Computed values

| Formula | Symmetry | Method | Compression modulus [GPa] | experiment |
|---|---|---|---|---|
| PaMn2Ge2 | I4/mmm | DFT (r2SCAN) | 102 | - |
| MgZnSnSiAs4 | I-4, tetragonal | r2SCAN+rVV10 | 65 | - |
| manganese bismuth | P4/mmm, tetragonal | DFT (r2SCAN) | 50 | - |
| silver indium sulfide | I41/amd, tetragonal | DFT (r2SCAN) | 67 | AgInS2 (chalcopyrite, I-42d): bulk modulus = 54.1 GPa |
| ZnGa2SnN4 | Pmn21, orthorhombic | DFT (r2SCAN) | 173 | - |
| TiCrAs | P-62m, hexagonal | DFT (PBEsol) | 195 | - |
| Fe2Si4O11 | P-1, triclinic | r2SCAN+U+rVV10 | 66 | - |
| chromium(III) fluoride | R-3c, rhombohedral | r2SCAN+U | 45 | bulk modulus = 29.2 GPa |